DFT results

With r²SCAN, we obtain for hexagonal thallium antimony telluride (TlSbTe$_2$) in No. 194 a ρ of 6.94 g cm⁻³, a signed distance to the hull of all other phases (positive above) of 26 meV atom⁻¹, a cohesive energy of 2.52 eV/atom and a DOS at E$_F$ of 0.01 per eV per atom. Experiment gives TlSbTe2 (R-3m) a density of 7.34 g/cm³ (X-ray density).
With r²SCAN+D4, we obtain for monoclinic dinitrogen tetroxide a ρ of 2.00 g cm⁻³ and a signed distance to the hull of all other phases (positive above) of -65 meV atom⁻¹. In experiments on N2O4 (solid, Im-3), the density is 1.979 g/cm³ (78 K).
Calculations on Sc2Ir5GaB2 in P4/mbm with r²SCAN yield a ρ of 14.24 g cm⁻³, a signed distance to the hull of all other phases (positive above) of -88 meV atom⁻¹, a cohesive energy of 6.80 eV/atom and a DOS at E$_F$ of 0.11 per eV per atom.
Calculations on orthorhombic OsSc$_3$C$_4$ in No. 71 with r²SCAN yield a ρ of 6.72 g cm⁻³, a signed distance to the hull of all other phases (positive above) of 2 meV atom⁻¹, a cohesive energy of 6.88 eV/atom and a DOS at E$_F$ of 0.28 per eV per atom.
With r²SCAN, we obtain for tetragonal potassium orthovanadate (K$_3$VO$_4$) in No. 121 a ρ of 2.40 g cm⁻³, a signed distance to the hull of all other phases (positive above) of 71 meV atom⁻¹ and a cohesive energy of 4.62 eV/atom.
With r²SCAN+rVV10, we obtain for trigonal TiTl$_2$F$_6$ in No. 164 a ρ of 6.76 g cm⁻³, a signed distance to the hull of all other phases (positive above) of -52 meV atom⁻¹ and a cohesive energy of 4.68 eV/atom.
With r²SCAN+rVV10, we obtain for orthorhombic In$_2$AuCa in No. 63 a ρ of 8.34 g cm⁻³, a signed distance to the hull of all other phases (positive above) of -23 meV atom⁻¹, a cohesive energy of 3.47 eV/atom and a DOS at E$_F$ of 0.26 per eV per atom.
Calculations on W2B in I4/mcm with r²SCAN yield a ρ of 17.09 g cm⁻³, a signed distance to the hull of all other phases (positive above) of -13 meV atom⁻¹, a cohesive energy of 7.64 eV/atom and a DOS at E$_F$ of 0.54 per eV per atom. Experiment gives W2B (I4/mcm) a density of 17.09 g/cm³.
With r²SCAN+rVV10, we obtain for monoclinic ZrHg$_3$Se$_2$Br$_6$ in No. 15 a ρ of 6.15 g cm⁻³, a signed distance to the hull of all other phases (positive above) of -7 meV atom⁻¹ and a cohesive energy of 2.80 eV/atom. Experiment gives ZrHg3Se2Br6 (phase not stated) a density of 6.16 g/cm³ (calculated from lattice parameters, X-ray density).
Calculations on Ca2Cu2I in P-6m2 with PBE yield a ρ of 4.20 g cm⁻³, a signed distance to the hull of all other phases (positive above) of 7 meV atom⁻¹, a cohesive energy of 3.03 eV/atom and a DOS at E$_F$ of 0.45 per eV per atom.
With r²SCAN+rVV10, we obtain for monoclinic mercury(II) tellurite (HgTeO$_3$) in No. 4 a ρ of 7.89 g cm⁻³, a signed distance to the hull of all other phases (positive above) of 52 meV atom⁻¹ and a cohesive energy of 3.19 eV/atom. Experimentally, HgTeO3 (phase not stated) has a density of 7.66 g/cm³.
With r²SCAN, we obtain for CsAg4Sb2 in Cmmm a ρ of 6.70 g cm⁻³, a cohesive energy of 2.60 eV/atom and a DOS at E$_F$ of 0.352 per eV per atom.